r²SCAN run on Nb₂Rh₃Ni₃ intermetallic [Pmmm, No. 47] finished: unit-cell parameter a = 3.792 Å, b lattice parameter = 3.803 Å, unit-cell edge length c = 7.391 Å
HSE run on Mg2La3In [P4/mmm], (101) surface, 14.8 Å film finished: calculated band-gap energy = 0.00 eV
r²SCAN run on Cs₂Te₃ (cesium telluride) [Immm, No. 71], Csᵢ× defect, Cs-rich limit, 35-atom supercell finished: formation enthalpy = 0.35 eV
MACE-MPA-0 (machine-learned potential) run on RhPd₄Cu₅ intermetallic [P4/mmm, No. 123], Cu_Pd× defect (site 1 of 2), 40-atom supercell, referenced to the pure elements finished: formation enthalpy = 0.10 eV
r²SCAN+D3(BJ) run on ThOs₂ intermetallic [Fd-3m, No. 227] finished: D(E) averaged from about 0.4 eV below to about 0.4 eV above EF = 0.882 states/eV per atom
r²SCAN run on Sc2CS [P63/mmc] finished: ΔHf = -1.60 eV atom⁻¹
r²SCAN run on Ca₂Ni₂GaC (calcium nickel gallium carbide) [Immm, No. 71], Caᵢ× defect, supercell size: 24 atoms finished: largest displacement of a host atom = 1.072 Å
HSE run on In2AlN3 [R3], As substituting for N (site 2 of 4), 1 in 24 (remark: doubtful: it includes the strain energy of another functional's geometry) finished: substitution energy = 2.73 eV
r²SCAN run on Cd₂Se₃TeZn₂ [Pm, No. 6], Teᵢ× defect, 32-atom supercell, referenced to the pure elements finished: formation enthalpy = 1.97 eV
r²SCAN+D3(BJ) run on MgZn₆Ga₂ intermetallic [Immm, No. 71], (010) surface, 11.1 Å thin film finished: specific surface energy = 1.21 J m⁻²
GGA-PBEsol run on SrZnRhSn₂ intermetallic [P4/nmm, No. 129], (100) surface, 6.9 Å thin film (remark: doubtful) finished: D(E) averaged from about 0.2 eV below to about 0.2 eV above EF = 0.579 states/eV per atom
optB86b-vdW run on Nb₂In intermetallic [P2₁/m, No. 11] (remark: doubtful: the average over energy may be far from the value at the Fermi level itself, and can even change the other way) finished: D(E) averaged from about 0.4 eV below to about 0.4 eV above EF = 0.729 states/eV per atom